Calculated properties

compound & case & functional & remark & result \\
\hline
aqueous-phase W–O bond scission via O-attack of NH$_2$OH on the WO$_3$ model cluster WO$_2$(OH)-OWO$_2$OH & 3 extra explicit H2O, [etchant] = 1 M, incoming ligand coordinates to the metal first & ωB97M-V/C-PCM//B3LYP-D4 & this method missed its lab check; includes the metal's uptake of water; the metal may hold too few waters; forms with a further bridge, which can be much lower, were left out & Gibbs energy of the reactant complex relative to the separated reactants (25 °C) -61.8 kJ/mol; Gibbs energy of the first transition state relative to the separated reactants (W-O forms and H transfer, 25 °C) -52.2 kJ/mol; Gibbs energy of the first intermediate relative to the separated reactants (with the bond whole and a new group other than water on the metal, 25 °C) -94.6 kJ/mol; Gibbs energy of the second transition state relative to the separated reactants (H transfer, 25 °C) -18.1 kJ/mol; Gibbs energy of the second intermediate relative to the separated reactants (with the bond whole and a new group other than water on the metal, 25 °C) -56.8 kJ/mol; Gibbs energy of the product complex relative to the separated reactants (25 °C) 8.5 kJ/mol \\
aqueous cleavage of the Si-O bond of Si(C(CH3)3)(OH)2-OSiH3 (a cluster model of a low-k film or a silane's monolayer) by OH⁻ & associative pathway, 3 additional explicit waters, etchant concentration 1 mol/L & ωB97M-V/C-PCM//B3LYP-D4 & this method missed its lab check & Gibbs energy of the reactant complex relative to the separated reactants (25 °C) -14.4 kJ/mol; Gibbs energy of the first transition state relative to the separated reactants (Si-O forms, 25 °C) 56.5 kJ/mol; Gibbs energy of the intermediate relative to the separated reactants (adduct, 25 °C) 34.8 kJ/mol; Gibbs energy of the second transition state relative to the separated reactants (Si-O breaks, 25 °C) 48.7 kJ/mol; Gibbs energy of the product complex relative to the separated reactants (25 °C) -15.9 kJ/mol \\
Ge–S oxidation by H$_2$O$_2$(aq) in GeS$_2$ modeled as the GeH$_2$(OH)-SGeH$_3$ cluster & stepwise oxidative pathway, 1 M etchant, 3 added explicit waters & ωB97M-V/SMD//B3LYP-D4 & this method missed its lab check & Gibbs energy of the reactant complex relative to the separated reactants (25 °C) 25.9 kJ/mol; Gibbs energy of the first intermediate relative to the separated reactants (with the bond whole after the oxidant has split, 25 °C) -65.5 kJ/mol; Gibbs energy of the second transition state relative to the separated reactants (2 H transfers, 25 °C) -63.9 kJ/mol; Gibbs energy of the second intermediate relative to the separated reactants (with the bond whole after the oxidant has split, 25 °C) -104.6 kJ/mol; Gibbs energy of the third intermediate relative to the separated reactants (adduct after the oxidant has split, 25 °C) -96.1 kJ/mol; Gibbs energy of the fourth transition state relative to the separated reactants (Ge-S breaks and H transfer, 25 °C) -86.1 kJ/mol \\
Si–Si scission by aqueous NH$_4$⁺/HF$_2$⁻ in Si(SiH$_3$)F$_2$-SiH$_3$ (Si cluster model) & associative mechanism, 3 additional explicit waters, preformed etchant complex at 1 mol/L & LC-ωPBE-D3(BJ)/SMD//B3LYP-D4 & this method missed its lab check & Gibbs energy of the reactant complex relative to the separated reactants (25 °C) 21.1 kJ/mol; Gibbs energy of the first transition state relative to the separated reactants (Si-F forms, 25 °C) 24.4 kJ/mol; Gibbs energy of the first intermediate relative to the separated reactants (adduct, 25 °C) 2.3 kJ/mol; Gibbs energy of the second intermediate relative to the separated reactants (with the bond broken and a new group on the center, 25 °C) 76.4 kJ/mol; Gibbs energy of the third intermediate relative to the separated reactants (with the bond broken and a new group on the center, 25 °C) 55.0 kJ/mol; Gibbs energy of the product complex relative to the separated reactants (25 °C) -117.3 kJ/mol \\
reaction of the HfO$_2$ model cluster Hf(OH)$_3$-OHf(OH)$_3$ with two molecules of HF in water that breaks the Hf–O bond & with 3 extra waters treated explicitly, 1 mol L⁻¹ preassembled etchant, metal first coordinates the incoming group & PBE0-D3(BJ)/SMD//B3LYP-D4 & this method missed its lab check; includes the metal's uptake of water; the metal may hold too few waters; forms with a further bridge, which can be much lower, were left out & Gibbs energy of the reactant complex relative to the separated reactants (25 °C) -75.2 kJ/mol; Gibbs energy of the first transition state relative to the separated reactants (Hf-F forms and H transfer, 25 °C) -68.3 kJ/mol; Gibbs energy of the first intermediate relative to the separated reactants (with the bond whole and a new group other than water on the metal, 25 °C) -135.5 kJ/mol; Gibbs energy of the second transition state relative to the separated reactants (Hf-F forms and 2 H transfers, 25 °C) -94.2 kJ/mol; Gibbs energy of the second intermediate relative to the separated reactants (with the bond whole and a new group other than water on the metal, 25 °C) -177.1 kJ/mol; Gibbs energy of the third transition state relative to the separated reactants (2 H transfers, 25 °C) -124.7 kJ/mol \\
F⁻-induced Y–O bond scission in the Y$_2$O$_3$ model cluster YF$_2$(H$_2$O)-OY(OH)$_2$(H$_2$O) in water & 3 extra explicit H2O, [etchant] = 1 M, incoming ligand coordinates to the metal first & PBE0-D3(BJ)/SMD//B3LYP-D4 & this method missed its lab check; includes the metal's uptake of water; the metal may hold too few waters; forms with a further bridge, which can be much lower, were left out & Gibbs energy of the reactant complex relative to the separated reactants (25 °C) -51.7 kJ/mol; Gibbs energy of the first transition state relative to the separated reactants (Y-F forms, 25 °C) -25.1 kJ/mol; Gibbs energy of the first intermediate relative to the separated reactants (with the bond whole and a new group other than water on the metal, 25 °C) -67.1 kJ/mol; Gibbs energy of the second transition state relative to the separated reactants (2 H transfers, 25 °C) -33.2 kJ/mol; Gibbs energy of the second intermediate relative to the separated reactants (with the bond whole and a new group other than water on the metal, 25 °C) -32.5 kJ/mol; Gibbs energy of the third transition state relative to the separated reactants (Y-O breaks, 25 °C) -28.4 kJ/mol \\
rupture of the Si–Br bond of the post-halogen-etch silicon model cluster Si(SiH$_3$)$_3$–Br by HF(aq) & no further explicit waters, etchant at 1 mol/L, direct path with no adduct & DLPNO-CCSD(T)/CBS//B3LYP-D4 plus ωB97M-V/SMD solvation & this method missed its lab check & Gibbs energy of the reactant complex relative to the separated reactants (25 °C) 25.4 kJ/mol; Gibbs energy of the transition state relative to the separated reactants (Si-F forms, Si-Br breaks and H transfer, 25 °C) 164.4 kJ/mol; Gibbs energy of the product complex relative to the separated reactants (25 °C) 20.1 kJ/mol \\
the aqueous cleavage of the Ge-Ge bond of GeH2(GeH3)-GeH3 (a cluster model of germanium) by acid hydrolysis with H3O⁺ & 3 further explicit waters, etchant at 1 mol/L, direct path with no adduct & ωB97M-V/SMD//B3LYP-D4 & this method missed its lab check & Gibbs energy of the reactant complex relative to the separated reactants (25 °C) 33.8 kJ/mol; Gibbs energy of the transition state relative to the separated reactants (Ge-O forms, Ge-Ge breaks and 2 H transfers, 25 °C) 192.7 kJ/mol; Gibbs energy of the product complex relative to the separated reactants (25 °C) 47.6 kJ/mol \\
In-O scission by HOAc (aqueous, In$_2$O$_3$ modeled as the cluster In(OH)$_2$(H$_2$O)-OIn(OH)$_2$(H$_2$O)) & 3 extra explicit H2O, [etchant] = 1 M, incoming ligand coordinates to the metal first & LC-ωPBE-D3(BJ)/SMD//B3LYP-D4 & this method missed its lab check; includes the metal's uptake of water; the metal may hold too few waters; forms with a further bridge, which can be much lower, were left out & Gibbs energy of the reactant complex relative to the separated reactants (25 °C) -54.4 kJ/mol; Gibbs energy of the first transition state relative to the separated reactants (In-O forms, 25 °C) -43.3 kJ/mol; Gibbs energy of the intermediate relative to the separated reactants (with the bond whole and a new group other than water on the metal, 25 °C) -65.2 kJ/mol; Gibbs energy of the second transition state relative to the separated reactants (In-O forms and In-O breaks, 25 °C) -32.8 kJ/mol; Gibbs energy of the product complex relative to the separated reactants (25 °C) -43.6 kJ/mol \\
Si–Ge bond cleavage in SiH$_3$-GeH$_3$ (a cluster model of SiGe) by OH⁻ in aqueous solution & associative pathway, 3 additional explicit waters, etchant concentration 1 mol/L & LC-ωPBE-D3(BJ)/SMD//B3LYP-D4 & this method missed its lab check & Gibbs energy of the reactant complex relative to the separated reactants (25 °C) 32.1 kJ/mol; Gibbs energy of the first transition state relative to the separated reactants (Si-O forms, 25 °C) 58.7 kJ/mol; Gibbs energy of the first intermediate relative to the separated reactants (adduct, 25 °C) 35.7 kJ/mol; Gibbs energy of the second intermediate relative to the separated reactants (with the bond broken and a new group on the center, 25 °C) 31.3 kJ/mol; Gibbs energy of the third transition state relative to the separated reactants (H transfer, 25 °C) 30.2 kJ/mol; Gibbs energy of the product complex relative to the separated reactants (25 °C) -59.0 kJ/mol \\
the aqueous cleavage of the Si-O bond of Si(OSiH3)2F-OSiH3 (a cluster model of SiO2) by water (helped by H2PO4⁻) & 3 further explicit waters, etchant at 1 mol/L, associative path & PBE0-D3(BJ)/SMD//B3LYP-D4 & this method missed its lab check & Gibbs energy of the reactant complex relative to the separated reactants (25 °C) 26.9 kJ/mol; Gibbs energy of the first transition state relative to the separated reactants (Si-O forms, 25 °C) 50.8 kJ/mol; Gibbs energy of the first intermediate relative to the separated reactants (adduct, 25 °C) 40.5 kJ/mol; Gibbs energy of the second transition state relative to the separated reactants (H transfer, 25 °C) 40.5 kJ/mol; Gibbs energy of the second intermediate relative to the separated reactants (adduct, 25 °C) 36.6 kJ/mol; Gibbs energy of the third intermediate relative to the separated reactants (adduct, 25 °C) 47.1 kJ/mol \\
breaking of a residual Si–Cl bond in SiO$_2$ (modeled as a Si(OSiH$_3$)(OH)$_2$-Cl cluster) by HF$_2$⁻ in water & associative pathway, 3 additional explicit waters, etchant concentration 1 mol/L & PBE0-D3(BJ)/SMD//B3LYP-D4 & this method missed its lab check & Gibbs energy of the reactant complex relative to the separated reactants (25 °C) -0.7 kJ/mol; Gibbs energy of the first transition state relative to the separated reactants (Si-F forms, 25 °C) 34.1 kJ/mol; Gibbs energy of the intermediate relative to the separated reactants (adduct, 25 °C) 5.2 kJ/mol; Gibbs energy of the second transition state relative to the separated reactants (Si-Cl breaks, 25 °C) 11.1 kJ/mol; Gibbs energy of the product complex relative to the separated reactants (25 °C) -56.0 kJ/mol \\